{"formula": "K2ZnPbO4", "sg": "P2/m, monoclinic", "xc": "HISS+SOC", "bulk modulus [GPa]": 100}
{"formula": "titanium(II) oxide (TiO)", "sg": "P-62m, hexagonal", "case": "(10-10) biaxial strain, ε_∥ = -2.4%, ε_⊥ = 0", "xc": "PET-MAD-S 1.6 (machine-learned potential)", "remark": "without LO-TO splitting", "highest zone-center phonon [cm⁻¹]": 632}
{"formula": "ScPt5Si", "sg": "P4/mmm, tetragonal", "xc": "rSCAN", "density of states within about 0.2 eV of the Fermi level [states/eV per atom]": 0.298}
{"formula": "CdHgZn2S4", "sg": "P3m1", "xc": "DFT-r2SCAN", "lattice constant a [Å]": 3.965, "lattice constant c [Å]": 13.23, "density [g/cm³]": 5.275, "mean distance to the nearest neighbour [Å]": 2.407}
{"formula": "ordered MgGe2Te0.5SSe1.5", "sg": "Cm, monoclinic", "xc": "DFT-PBEsol", "mean distance from S to its 6 nearest neighbours [Å]": 2.697, "mean distance from Te to its 6 nearest neighbours [Å]": 2.917}
{"formula": "HfZrSnTe6", "sg": "P312, trigonal", "xc": "HSE06+D3(BJ)", "formation energy [eV per atom]": -0.67}
{"formula": "CdHg2Te3", "sg": "I-4m2, tetragonal", "xc": "HISS", "calculated band gap [eV]": 0.67}
{"formula": "Hf2TiS2Se4", "sg": "P3m1, trigonal", "case": "(0001) biaxial strain, ε_∥ = -4.5%, ε_⊥ = 0", "xc": "rVV10", "lowest optical phonon at the zone centre (negative if imaginary) [cm⁻¹]": 24.03}
{"formula": "Mg3MnSe2Te2", "sg": "R3m, rhombohedral", "xc": "DFT-HSE06", "remark": "not the ground state", "calculated band gap [eV]": 1.69}
{"formula": "Tl3TaSe4", "sg": "I-43m", "xc": "DFT-PBEsol", "density [g/cm³]": 7.747, "mean distance to the nearest neighbour [Å]": 2.694, "lattice constant a [Å]": 7.807, "mean distance from the Se site to its first shell of neighbours [Å]": 2.397}
{"formula": "W4Mo3", "sg": "R-3m, rhombohedral", "xc": "DFT-PBEsol", "lowest optical phonon at the zone centre (negative if imaginary) [cm⁻¹]": 141.2, "resistivity from phonons at 300 K (in the basal plane) [μΩ cm]": 5.821, "resistivity from phonons at 300 K (along c) [μΩ cm]": 5.650, "electron-phonon coupling constant λ": 0.331, "electrons' mean free path at 300 K [nm]": 14.65}
{"formula": "ordered Ba3Mg0.5Zn0.5Se4", "sg": "R32, rhombohedral", "xc": "DFT-PBEsol", "volume [Å³ per atom]": 31.7}
{"formula": "tetragonal silver indium disulfide", "case": "applied [100]–[001] shear of +4.5%", "measured": "unstrained AgInS2 (chalcopyrite, I-42d): band gap = 1.9 eV (direct, at unspecified low temperature, electroreflectance)", "xc": "B3LYP", "calculated band gap [eV]": 1.68}
{"formula": "Co3GeAl2", "sg": "P4/mmm", "xc": "DFT (LDA)", "remark": "doubtful", "formation energy [eV per atom]": -0.52}
{"formula": "K4GaBr5", "sg": "I4, tetragonal", "case": "under biaxial strain of +2% in the (001) plane", "xc": "DFT-PBEsol", "energy relative to the unstrained cell [meV/atom]": 3.275, "mean in-plane stress, positive in tension [GPa]": 0.728}
{"formula": "TiCd2", "sg": "P6/mmm", "xc": "PBEsol+DMFT", "largest lasting moment of a d shell in the paramagnet [μB]": 0.889, "largest instantaneous moment of a d shell [μB]": 1.975, "mass enhancement of the quasiparticles": 1.719}
{"formula": "HfAl7", "sg": "Fm-3m, cubic", "xc": "rev-vdW-DF2", "volume [Å³ per atom]": 17.1}
{"formula": "MoAu3", "sg": "R-3m", "xc": "MACE-MPA-0 (machine-learned potential)", "lowest optical phonon at the zone centre (negative if imaginary) [cm⁻¹]": 36.59}
{"formula": "Mg3ZnO2S2", "sg": "C2", "xc": "r2SCAN+rVV10", "volume [Å³ per atom]": 16.0}
{"formula": "PoSe2", "sg": "C2/m, monoclinic", "xc": "HSE06+D3(BJ)", "volume [Å³ per atom]": 27.0}
{"formula": "Ta2Pt", "sg": "I4/mcm", "xc": "PET-OMat-S (machine-learned potential)", "remark": "without LO-TO splitting", "highest zone-center phonon [cm⁻¹]": 263}
{"formula": "ScIn3N4", "sg": "P-43m", "xc": "DFT (LDA)", "remark": "without LO-TO splitting", "highest zone-center phonon [cm⁻¹]": 624}
{"formula": "Ca2PtAuP2", "sg": "P-6m2, hexagonal", "case": "under biaxial strain of +1.5% in the (001) plane", "xc": "LAK", "density of states within about 0.2 eV of the Fermi level [states/eV per atom]": 0.219}
{"formula": "Sb2AsS2", "sg": "C2/m, monoclinic", "xc": "r2SCAN+D3(BJ)", "shortest distance from S to its first shell of neighbours [Å]": 2.437, "longest distance from S to its first shell of neighbours [Å]": 2.710}